Calculated properties

[transition-state theory on rev-vdW-DF2//r²SCAN+rVV10 (no better than guessing on published processes)] H/Ge(100)-(2×1) (1 H per dimer atom) vs a-SiO2 (OH density 4.1 nm⁻²), initial uptake of GeCl4 with no inhibitor, p_precursor = 10 Pa (remark: this method missed its lab check on sticking probabilities; first steps on ideal surfaces, not a film's selectivity; one patch of a glass that a learned potential made; the limits are for a further step that takes 1 s or no time; the reference surface relaxed to a lower form; the slab has a lower form; this approach missed its lab check on selectivity; uptake on H-terminated Ge is rough; uptake on SiO2 may be too high): lower bound on log10 of the uptake rate on hydrogen-terminated germanium relative to SiO2 at 400 °C = -3.2, lower bound on log10 of the uptake rate on hydrogen-terminated germanium relative to SiO2 at 500 °C = -4.3, lower bound on log10 of the uptake rate on hydrogen-terminated germanium relative to SiO2 at 600 °C = -5.1, upper limit at 400 °C of log10(uptake rate on H-terminated Ge / uptake rate on SiO2) = 0.2, upper limit at 500 °C of log10(uptake rate on H-terminated Ge / uptake rate on SiO2) = 0.3, upper limit at 600 °C of log10(uptake rate on H-terminated Ge / uptake rate on SiO2) = 0.4